PBEsol gives Ge1 Zr1 (space group #225) a density of 6.875 g/cm³, a mean distance to the nearest neighbour of 2.705 Å, a lattice constant a of 5.410 Å and a mean distance from the Zr site to its 6 nearest neighbours of 2.705 Å. PBE predicts that Ni3 Ru1 (space group #166) has a density of 9.747 g/cm³, a mean distance to the nearest neighbour of 2.517 Å, a lattice constant a of 2.577 Å, a lattice constant c of 24.62 Å and a mean distance from the Ru site to its 12 nearest neighbours of 2.574 Å. PBE gives ordered Mg0.5Zn0.5O (space group #156) a density of 4.114 g/cm³, a mean distance to the nearest neighbour of 1.996 Å, a lattice constant a of 3.300 Å, a lattice constant c of 5.208 Å and a mean distance from the Mg site to its 4 nearest neighbours of 1.990 Å. PBE gives Ba4PbHf5O15 (space group P4/mmm) a density of 8.545 g/cm³, a mean distance to the nearest neighbour of 2.264 Å, a lattice constant a of 4.188 Å, a lattice constant c of 20.93 Å and a mean distance from the Hf site to its 6 nearest neighbours of 2.094 Å.